HSE06 run on monoclinic LuTiTaO6 (P2_1/c, no. 14) finished: net spin moment = 0.00 Bohr magnetons per atom
r²SCAN run on trigonal SrCdZnSb2 (01-11) surface (P3m1, no. 156) finished: γ_surf = 0.30 J/m^2
Eliashberg theory (on r2SCAN's linear response, with PBEsol's spin-orbit correction) run on orthorhombic Nb3W (Cmme, no. 67), spin-orbit: if heavy finished: isotropic Eliashberg T_c (r2SCAN, SOC-corrected where applicable) = 12.0 K, superconducting transition temperature from anisotropic Eliashberg theory in r2SCAN, including any correction for spin-orbit coupling = 12.6 K, total EPC strength = 1.18, ω_log = 12.9 meV, linear specific heat coefficient γ_el (r2SCAN, incl. any SOC correction) = 22.38 mJ/(mol K²), London magnetic penetration depth of the defect-free crystal (r2SCAN plus any SOC correction) = 41 nm
strained cells' stresses (r2SCAN) run on trigonal Y3AgCuAuTe6 (P3m1, no. 156) finished: longitudinal elastic stiffness given to AMSET = 72 GPa
r2SCAN+U run on rhombohedral WMoO3 (R3c, no. 161) finished: B_0 = 182 GPa
PBEsol run on cubic RhPdP (F-43m, no. 216) finished: shear modulus of elasticity = 54 GPa, E-modulus = 150 GPa
r²SCAN run on orthorhombic La2AcPo3 (Immm, no. 71) finished: volume per atom = 37.9 Å³ per atom
r²SCAN run on tetragonal Ba2Hf2Ge3O12 (I4_1/acd, no. 142) finished: volume per atom = 14.6 Å³ per atom